First-principles data

Mg2NF [No. 166]; r²SCAN; mass per unit volume: 3.084 g/cm^3; ⟨dNN⟩: 2.160 Å; unit-cell parameter a: 3.156 Å; c-axis lattice parameter: 15.28 Å; avg. NN distance at the Mg site (6 neighbors): 2.233 Å; vs experiment: Mg2NF (tetragonal, I41/amd): density 3.07 g/cm³ (X-ray density, powder X-ray diffraction)
TaPt [No. 51]; r²SCAN; mass per unit volume: 19.28 g/cm^3; ⟨dNN⟩: 2.789 Å; unit-cell parameter a: 4.646 Å; b: 2.789 Å; c-axis lattice parameter: 4.999 Å; avg. NN distance at the Ta site (12 neighbors): 2.844 Å
HfZrO4 [No. 59], 2 + 2 superlattice; r²SCAN; mass per unit volume: 8.249 g/cm^3; ⟨dNN⟩: 2.067 Å; unit-cell parameter a: 3.589 Å; b: 3.589 Å; c-axis lattice parameter: 10.43 Å; Hf–neighbour distance averaged over the 4 closest atoms: 2.063 Å
Ti2NSb [No. 160]; r²SCAN; mass per unit volume: 6.638 g/cm^3; ⟨dNN⟩: 2.308 Å; unit-cell parameter a: 3.239 Å; c-axis lattice parameter: 19.13 Å; avg. NN distance at the Sb site (6 neighbors): 2.859 Å